Computed values

Calculations on the reactant complex (RC) for HfI4 + HOSiH2OSiH2OH → Hf(OSiH2OSiH2OH)I3 + HI in the gas phase (singlet; path: proton relay through the neighboring OH; second reactant: a molecular model of a pair of neighbouring silanols; surface modeled: silica) with ωB97X-D3(BJ) yield a Hf–I distance (bond broken in the reaction) of 2.80 Å, a hafnium-iodine bond order from Mayer analysis for the bond that the reaction breaks of 0.91, a H–O distance (bond broken in the reaction) of 0.97 Å, a hydrogen-oxygen bond order from Mayer analysis for the bond that the reaction breaks of 0.88, a distance between the Hf and O atoms that become bonded in the reaction of 2.32 Å and a Mayer bond order (MBO) of the Hf–O bond created during the reaction of 0.36.